harmonic transition-state theory on optB88-vdW//rev-vdW-DF2 run on the reaction Ru(acac)2(CO)2* → Ru(CH3C(O)CHC(CH2)O)(acac)(CO)2* + H* on Ru(10-15) precovered with 1.2 acac per nm², 1.69 nm² cell, acac: acetylacetonate (remark: the same calculation in rev-vdW-DF2 missed its lab check on clean surfaces' barriers; may be too fast, as any rise to the separated fragments isn't counted) finished: log10 of the forward rate coefficient in s⁻¹ at 200 °C = 10.4, log10 of the forward rate coefficient in s⁻¹ at 300 °C = 10.7, log10 of the forward rate coefficient in s⁻¹ at 400 °C = 11.0
r²SCAN+rVV10 run on GaN(10-10) terminated by one F per top Ga and one H per top N, with 1.0 N/nm² substituted by 3 F apiece, 0.99 nm² cell (remark: a rebuilt layer, which a real surface needn't reach) finished: change in vacuum level on surface modification, aligned to the potential in the slab interior = 0.33 eV
ωB97M-V//ωB97X-D3(BJ) run on the gas-phase protolysis BCl2OH + H2O → BCl(OH)2 + HCl (remark: this method missed its lab check on activation energies) finished: activation enthalpy at 298 K relative to the separated reactants on the singlet surface = 41.4 kJ/mol
r2SCAN run on amorphous In-Zn-O with In:Zn = 1:3, O atom (bonded to 2 In and 2 Zn; 3.81 Å from the defect) at an O vacancy with one H 2.1 Å away (charge -1; as H on metal; the missing O was bonded to 2 In and 2 Zn; the metals nearest to the vacant site are Zn at 1.7 Å, In at 2.0 Å, Zn at 2.3 Å, In at 2.6 Å and Zn at 2.6 Å) (remark: not checked against measurements; a learned potential made the glass; it may ionize in a larger cell; metals trap two of the electrons, and in HSE06 such forms are almost never as stable as charge +1; without the cell's charged background, about 0.2 eV higher per unit of positive charge; with the core hole its sign may differ) finished: initial-state O 1s core-level binding energy shift relative to the O average in the defect-free film = -0.11 eV, initial-state chemical shift of the O 1s XPS binding energy from the same atom's defect-free value = -0.02 eV
r²SCAN+rVV10 run on a 5-atom Rh cluster on bare monoclinic WO3(001), unreacted with the surface (remark: this method missed its lab check; may include a change of the surface itself; the program warned about an electronic state; the flat form isn't level) finished: heaped or upright form energy, taken relative to the flat-lying form = -1.50 eV
r2SCAN run on amorphous In-Ga-Zn oxide (In:Ga:Zn = 10:1:1), O atom (bonded to 3 In and 1 Ga; to 4 In without the defect; 2.38 Å from the defect) at an O vacancy (charge 0; the missing O was bonded to 2 Ga and 1 Zn; nearest metals Ga at 1.5 Å, Ga at 1.7 Å, Zn at 2.1 Å, Ga at 3.2 Å and In at 3.5 Å) (remark: not checked against measurements; a learned potential made the glass; it may ionize in a larger cell; with the core hole its sign may differ) finished: initial-state O 1s core-level binding energy shift relative to the O average in the defect-free film = -0.09 eV, initial-state chemical shift of the O 1s XPS binding energy from the same atom's defect-free value = 0.15 eV
RPBE run on Al5W [P6322], rearranged defect that began as C on W's site (remark: not checked against measurements; a host atom left its site as it relaxed) finished: E_f − E_f,min for C sites, Al-rich limit bounded by zero native defect formation energy = 0.05 eV, E_f − E_f,min for C sites, W-rich limit bounded by zero native defect formation energy = 2.45 eV, defect formation energy relative to the lowest-energy C site, with chemical potentials halfway between their extremes = 1.25 eV
rev-vdW-DF2//r²SCAN+rVV10 run on (100)-oriented Si0.5Ge0.5 with a 2×1 surface whose dimer atoms each carry one Cl, etch step (*Ge)SiCl3 + *Ge-Cl → *Ge + *Ge + SiCl4(g) (SiCl4 leaving, with a neighbour's Cl; once the site has reacted with 2 Cl2), at the Si that starts bonded to Cl at 2.07, Cl at 2.07, Cl at 2.08, Cl at 2.68 and Ge at 2.55 Å, whose 2.55 Å bond breaks, 1.22 nm² cell (remark: r2SCAN+rVV10 missed its lab check on desorption; includes the strain of a crowded layer; may include the relief of strain in an etched pit; one random arrangement of the alloy) finished: ΔE for the reaction giving separated products = -1.63 eV, desorption energy of the gas-phase product = 0.32 eV
detailed balance with unit sticking on rev-vdW-DF2 run on CH2CHNH2 adsorbed on Al-terminated Ni2Al3(10-11) (remark: this method missed its lab check on binding energies) finished: log10 of the rate constant for desorption in s⁻¹ at 200 °C = -5.3, log10 of the rate constant for desorption in s⁻¹ at 300 °C = -1.2, log10 of the rate constant for desorption in s⁻¹ at 400 °C = 1.7
r²SCAN+rVV10 run on amorphous SiO2 of ordinary density, built by bond switching, reaction Si-O + H2 → Si-H + H-O of one molecule with one Si-O bond, at one 1.64 Å bond picked for a low product, with the attacked Si bonded to 4 O, and the leaving O to 2 Si at an angle of 143° to the bond, in the product (remark: the glass is a bond-switching model) finished: Bader charge on the attacked Si atom = 3.12 e, Bader charge on the leaving O atom = -1.47 e, q_Bader(attacking H of the molecule) = -0.66 e, partial charge (Bader) on the transferred H = 0.66 e
rev-vdW-DF2 run on Zr–CH3CH(CH2)CH3 bond cleavage in Zr(CH3CH(CH2)CH3)I3* to ZrI3* + CH3CH(CH2)CH3* on the Al-terminated (110) surface of D023-ZrAl3 (remark: close to its periodic image, so may depend on the cell's size) finished: r(Zr···C) of the scissile bond in the transition structure = 4.00 Å, modulus of the imaginary harmonic frequency of the transition structure on a rigid slab = 18 cm-1, zero-point energy contribution to the forward activation barrier = -0.01 eV
PBEsol on r²SCAN+rVV10 geometries run on freestanding (100)-oriented ZrO2 thin film 6 cation layers thick, cut from the ferroelectric orthorhombic Pca2_1 phase, polar axis c, 1×2 cell, bare, doped with 1 Be for Zr and 1 O vacancy per 51 Å² cell, dopants in the second cation layer (remark: the same calculation in r2SCAN+rVV10 missed its lab check; the doped film is only metastable with the dopants in the middle; includes a rearrangement of a face with the dopants in the middle) finished: segregation energy of beryllium relative to the middle of the film, negative if favourable = -0.865 eV per Be